Simulation summary

* hexagonal NaZr2N3 in P63/mmc, #194, compare: structure: BEEF-vdW against the same structure relaxed again BEEF-vdW energy difference, this structure minus the lower one in its trial report 8 meV/atom
* tetragonal Sc2O in P42/mnm, #136: DFT-r2SCAN G-modulus 73 GPa, E-modulus 183 GPa